DFT results

monoclinic Ga3PTe3 (Pc)
functional: r²SCAN
shear modulus μ: 29 GPa
elastic modulus: 72 GPa

ZnMoN2 (P63mc)
functional: r2SCANh, of the electrons alone, at long wavelengths
Δn: 0.630
index of refraction (n): 3.491

hexagonal RuSi2Zr6(10-10) (P-62m)
functional: r²SCAN
E_vac − EF: 3.5 eV

cubic AlIn3P4 (P-43m)
functional: B3LYP
magnetic moment per atom: 0.0 μB per atom

monoclinic CuGdLaO6Ti (P21)
functional: r2SCAN+U
remark: the magnetic order is undecided
lowest energy among non-FM spin configurations, referenced to FM: -59 meV per magnetic atom

trigonal Al4C3 (P-3m1)
functional: GW (G₀W₀@r2SCAN)
calculated energy band gap: 1.5 eV
lab value: Al4C3 (R-3m): band gap = 3.0 eV (approximate value)

hexagonal Sr2C12HF (P-6m2)
functional: r²SCAN
ρ_calc: 3.28 g/cc
ΔE vs. competing phases: 13 meV per atom
E_coh: 6.62 eV/atom
electronic density of states at the Fermi level N(EF): 0.18 per eV per atom

Na2HfF6 (P-3m1)
functional: r2SCAN0
calculated energy band gap: 9.9 eV